First-principles data

compound; symmetry; system; theory; remark; combined area of the spin-up and spin-down Fermi surfaces [Å⁻²]; ⟨vF⟩ [×10⁵ m/s]; density of states at the Fermi level [states/(eV atom)]
NbPd2; Immm; -; LAK; not checked against measurements; 35.6; 6.34; 0.568
B2 TiRe; -; -; r2SCAN; not checked against measurements; 48.8; 7.74; 0.715
AuCu3-type YIn3; Pm-3m; -; PBEsol; not checked against measurements; 27.6; 9.25; 0.507
Al3Ni; Pnma, No. 62; -; r2SCAN + SOC; not checked against measurements; 20.0; 7.60; 0.270
Au3In; Pmmn, No. 59; in the setting with a < b; r2SCAN; not checked against measurements; 32.5; 13.4; 0.288
Pt2Si; I4/mmm; -; PBEsol; not checked against measurements; 28.4; 11.6; 0.247
LuRh3B2; P6/mmm, No. 191; -; HSE06; not checked against measurements; 24.5; 6.92; 0.319
δ′-Al3Li; Pm-3m, No. 221; -; LAK; not checked against measurements; 36.7; 13.2; 0.288
NiSi; Pmmn, No. 59; in the setting with a < b; HSE06; not checked against measurements; 22.6; 8.81; 0.198
YAu2; I4/mmm; -; TASK; not checked against measurements; 19.8; 8.35; 0.332
ScGe2; Cmcm, No. 63; -; TASK; not checked against measurements; 23.7; 8.87; 0.343
alpha′-Ag3In; Pm-3m; -; r2SCAN + SOC; not checked against measurements; 33.3; 13.7; 0.290
ThCr2Si2-type ScCo2Si2; -; -; TASK; not checked against measurements; 21.2; 5.28; 0.383
LiAg2Ge; Fm-3m, No. 225; -; RPBE; not checked against measurements; 23.4; 9.66; 0.264
HfNi2Si2; I4/mmm; -; RPBE; not checked against measurements; 30.4; 5.55; 0.511
VIr3; Pm-3m, No. 221; -; RPBE; not checked against measurements; 28.5; 6.24; 0.493
L12 PdCu3; Pm-3m, No. 221; -; r2SCAN; not checked against measurements; 37.8; 8.55; 0.387
Li2AgSn; F-43m; -; RPBE; not checked against measurements; 24.2; 10.1; 0.284
AuIn2; Fm-3m; -; RPBE; not checked against measurements; 25.4; 11.8; 0.359
NbIr; Pmma, No. 51; -; HSE06; "not checked against measurements; the lattice has imaginary phonons at 295 K in one or more functionals"; 35.6; 6.13; 0.632
MAX-phase V2GaC; -; -; r2SCAN; not checked against measurements; 25.9; 3.83; 0.590
fully lithiated graphite (LiC6); -; -; r2SCAN + SOC; not checked against measurements; 24.2; 8.98; 0.153
NiAs-type IrSn; -; -; r2SCAN + SOC; not checked against measurements; 26.8; 8.48; 0.403
Sc2RuIn; P4/mmm; -; r2SCAN + SOC; not checked against measurements; 16.7; 6.85; 0.307
Li2PtIn; F-43m, No. 216; -; LAK; not checked against measurements; 32.4; 10.3; 0.332
Heusler Ni2ZnGe; -; -; TASK; not checked against measurements; 42.6; 7.52; 0.416
LuRu3B2; P6/mmm, No. 191; -; HSE06; "not checked against measurements; the lattice has imaginary phonons at 295 K in one or more functionals; this method has a lower state, which isn't used"; 29.6; 5.02; 0.593
MgNi2Sn; Fm-3m; -; RPBE; not checked against measurements; 35.9; 6.61; 0.527
CrB-type VB; -; -; r2SCAN (VASP); not checked against measurements; 23.0; 4.58; 0.297
ZrBe2; P6/mmm; -; HSE06; "not checked against measurements; the lattice has imaginary phonons at 295 K in one or more functionals"; 31.3; 5.79; 0.465
CuAuSn; I4/mmm, No. 139; -; LAK; not checked against measurements; 27.6; 12.1; 0.276
YNi4Si; Cmmm, No. 65; in the setting with a < b; r2SCAN + SOC; not checked against measurements; 27.2; 4.44; 0.579